DFT results

According to RPBE//rev-vdW-DF2, AlI3 on Al-terminated Al3Ta(110) with a preadsorbed N(CH3)2 density of 3.6 × 10¹⁴ cm⁻² (slab area 1.4 × 10⁻¹⁴ cm² per cell) (remark: the same calculation in rev-vdW-DF2 missed its lab check on clean surfaces; the layer rearranges into a higher form than its reference, and a lower one may exist; it may split as it lands) has an adsorbate binding energy (negative = attractive) of 0.78 eV and a change in adsorbate binding energy from the clean surface (positive = weakened, negative = strengthened) of 2.35 eV.
According to RPBE//rev-vdW-DF2, SiCl4 adsorbed on Si-terminated PtSi(011) (axes b < a < c) precovered with 10.1 Pt per nm² (1.58 nm² cell) (remark: the same calculation in rev-vdW-DF2 missed its lab check on clean surfaces) has an adsorbate binding energy (negative = attractive) of 0.43 eV.
According to rev-vdW-DF2, HI* on I-precovered Mo(321), 6.3 I nm⁻² (slab area 1.11 × 10⁻¹⁴ cm² per cell) (remark: this method missed its lab check on clean surfaces; an adsorbed state may be short-lived) has an adsorbate binding energy (negative = attractive) of -0.50 eV and a change in adsorbate binding energy from the clean surface (positive = weakened, negative = strengthened) of 0.47 eV.
According to optB88-vdW//rev-vdW-DF2, CH3CCH adsorbed on the Al/Cu-terminated (001) surface of η2-CuAl, indexed with b < c < a (remark: the same calculation in rev-vdW-DF2 missed its lab check) has an adsorbate binding energy (negative = attractive) of -2.07 eV and a formation energy relative to CH4(g) and H2(g) of 2.70 eV.
According to rev-vdW-DF2, Al(Me-amd)(CH3)2/Ni2Al3(10-11) (Al-terminated) (Me-amd: N,N'-dimethylacetamidinate) (remark: this method missed its lab check) has an adsorbate binding energy (negative = attractive) of -2.27 eV and a formation energy ΔEf with respect to solid aluminum and gaseous CH4, NH3 and H2 of 2.32 eV.
At the rev-vdW-DF2 level, SiI2 adsorbed on N-precovered (14.8 nm⁻²) Si-terminated Mo3Si(110) (slab area 1.35 × 10⁻¹⁴ cm² per cell) (remark: this method missed its lab check on clean surfaces; the surface itself rearranges; the layer rearranges into a lower form than its reference; the layer has a lower arrangement that the search missed; may include a further rebuilding of the surface) shows an adsorbate binding energy (negative = attractive) of -0.67 eV.
At the r2SCAN+rVV10//rev-vdW-DF2 level, Ni(tmeda)Cl2 adsorbed on Al-terminated NiAl(100) (tmeda: tetramethylethylenediamine) (remark: the same calculation in rev-vdW-DF2 missed its lab check; may be bound too weakly, as this method favours another spin; some starts fell apart, so it may be short-lived) shows an adsorbate binding energy (negative = attractive) of -4.85 eV and a ΔE_form, energy zero set by solid Ni and CH4, NH3, HCl and H2 gases of 0.22 eV.
According to rev-vdW-DF2//r2SCAN+rVV10, C2H4 adsorbate on a clean wurtzite ZnO(10-10) slab (undissociated, 0.75 molecules/nm²) has an electronic adsorption energy ΔE_ads, exothermic negative of -0.70 eV.
At the rev-vdW-DF2 level, HI_ad on the NiSi(111) facet terminated by both Ni and Si and already bearing I adatoms at an areal density of 6.0 nm⁻² (slab area 1.16 × 10⁻¹⁴ cm² per cell) (remark: this method missed its lab check on clean surfaces; an adsorbed state may be short-lived) shows an adsorbate binding energy (negative = attractive) of -0.28 eV and a change in adsorbate binding energy from the clean surface (positive = weakened, negative = strengthened) of 0.11 eV.
According to optB88-vdW//rev-vdW-DF2, MoO2Br2_ad on the Si-terminated (112) facet of tetragonal MoSi2 in the presence of 16.9 preadsorbed silicon atoms per nm² (slab area 1.24 × 10⁻¹⁴ cm² per cell) (remark: the same calculation in rev-vdW-DF2 missed its lab check on clean surfaces; the surface itself rearranges; the layer rearranges into a lower form than its reference; the layer has a lower arrangement that the search missed) has an adsorbate binding energy (negative = attractive) of -2.60 eV.
At the r2SCAN+rVV10 level, O3 adsorbed on bare RuO2(110) (coverage 0.85 per nm², intact) (remark: this method missed its lab check; the slab's magnetism is unchecked; the slab's magnetism is probably much exaggerated; at best metastable, as a reacted form is lower in r2SCAN+rVV10) shows an electronic adsorption energy ΔE_ads, exothermic negative of -3.03 eV.
According to rev-vdW-DF2, Si3H8 adsorbed on Co-precovered (5.4 nm⁻²) Si-terminated CoSi2(111) (slab area 1.12 × 10⁻¹⁴ cm² per cell) (remark: this method missed its lab check on clean surfaces; a pose with a barely broken bond is lower; an adsorbed state may be short-lived; it may split as it lands) has an adsorbate binding energy (negative = attractive) of -3.09 eV.
According to r2SCAN+rVV10//rev-vdW-DF2, Ru(tmm)(CO)3 adsorbed on Al-terminated RuAl(100) precovered with 14.9 Al per nm² (1.61 nm² cell, tmm: trimethylenemethane) (remark: the same calculation in rev-vdW-DF2 missed its lab check on clean surfaces; the surface itself rearranges; an adsorbed state may be short-lived; the layer is metastable) has an adsorbate binding energy (negative = attractive) of -2.72 eV.
According to r2SCAN+rVV10//rev-vdW-DF2, AlH(CH3)2 adsorbed on Al/Sc-terminated Al3Sc(111) precovered with 5.2 I per nm² (1.16 nm² cell) (remark: the same calculation in rev-vdW-DF2 missed its lab check on clean surfaces; an adsorbed state may be short-lived) has an adsorbate binding energy (negative = attractive) of -1.29 eV.
At the r2SCAN+rVV10 level, Si(OEt)4 adsorbed on bare TiN(111), ending in Ti (undissociated, 0.68 molecules/nm²) (remark: this method missed its lab check; the slab's magnetism is unchecked; the slab's magnetism is probably much exaggerated; at best metastable, as a reacted form is lower in r2SCAN+rVV10) shows an electronic adsorption energy ΔE_ads, exothermic negative of -2.65 eV.
According to r2SCAN+rVV10, SiMe3(NMe2) adsorbed on bare Ni(100) (coverage 1.04 per nm², intact) (remark: this method missed its lab check) has an electronic adsorption energy ΔE_ads, exothermic negative of -1.48 eV.